DFT results

Pt-In compound PtIn2 (space group No. 225); MS0 (remark: doubtful: it includes the strain energy of another functional's geometry); ΔH_f: -0.56 eV atom⁻¹
Ba-Au-Al-Ga compound BaAu2AlGa (space group No. 25), 1/1 superlattice; rSCAN; ΔH_f: -0.62 eV atom⁻¹
TiVB2 (titanium vanadium boride) (space group No. 26), 1/1 superlattice; MS1 (remark: doubtful: it includes the strain energy of another functional's geometry); ΔH_f: -0.81 eV atom⁻¹
epsilon-SnCu3 (space group No. 59); PET-OMat-S (machine-learned potential); ΔH_f: 0.00 eV atom⁻¹ [lab value: formation enthalpy -32.8 kJ/mol (orthorhombic Cu3Ti type)]
Na2ZnFeF6 (sodium zinc iron fluoride) (space group No. 12), 1/1 superlattice; r²SCAN (remark: doubtful: it includes the strain energy of another functional's geometry); ΔH_f: -2.66 eV atom⁻¹
MnCoN2 (manganese cobalt nitride) (space group No. 115), 2/2 superlattice; optB86b-vdW (remark: doubtful: it includes the strain energy of another functional's geometry); ΔH_f: -0.31 eV atom⁻¹
W-Rh-Cu-Ni compound W2Rh4CuNi (space group No. 123), 1/1 superlattice; PET-OMat-S (machine-learned potential); ΔH_f: -0.18 eV atom⁻¹
Zr-Pd-Au-Ga compound Zr2PdAuGa2 (space group No. 164), 2/2 superlattice; r²SCAN; ΔH_f: -0.71 eV atom⁻¹
CoAu2Ni2 (space group I4mm); r²SCAN; ΔH_f: 0.15 eV atom⁻¹
W-Pt compound WPt (space group No. 51); r²SCAN; ΔH_f: -0.24 eV atom⁻¹
ScHfN2 (scandium hafnium nitride) (space group No. 123); RPA@r2SCAN; ΔH_f: -1.99 eV atom⁻¹
Ag-Rh-Co compound AgRhCo (space group No. 25); GGA-PBEsol; ΔH_f: 0.22 eV atom⁻¹
HfWSi (hafnium tungsten silicide) (space group No. 62); AM05; ΔH_f: -0.69 eV atom⁻¹
PbZrO3 (lead zirconate) (space group No. 38); r²SCAN (remark: doubtful); ΔH_f: -2.76 eV atom⁻¹
CsNaZn2P2 (cesium sodium zinc phosphide) (space group No. 99); GGA-PBEsol; ΔH_f: -0.38 eV atom⁻¹
Zn2NaCsAsP (space group No. 6), 2/2 superlattice; PET-OMat-S (machine-learned potential); ΔH_f: -0.39 eV atom⁻¹
Hf3Zr3Ge2N (space group P31m), 1 + 1 superlattice; HSE06; ΔH_f: -0.52 eV atom⁻¹
La-Pd-Al compound LaPdAl2 (space group No. 63); r²SCAN; ΔH_f: -0.78 eV atom⁻¹
Y5C (yttrium carbide) (space group No. 166); r2SCAN+D3(BJ)-ATM (remark: doubtful: it includes the strain energy of another functional's geometry); ΔH_f: -0.20 eV atom⁻¹
CaZnP (calcium zinc phosphide) (space group No. 12); vdW-DF3-opt1 (remark: doubtful: it includes the strain energy of another functional's geometry); ΔH_f: -0.82 eV atom⁻¹
LiEuTeF (space group No. 129); GGA-PBEsol; ΔH_f: -2.24 eV atom⁻¹
Mo-Rh-Co compound Mo2RhCo (space group No. 59); SevenNet-0 (machine-learned potential); ΔH_f: -0.12 eV atom⁻¹
Bi2Cd2SrBaH2 (space group No. 99), 1/1 superlattice; r2SCAN+D4; ΔH_f: -0.60 eV atom⁻¹
Ti4CrWAl2Ga2 (space group Pm), 4 + 4 superlattice; PET-OMat-S (machine-learned potential); ΔH_f: -0.21 eV atom⁻¹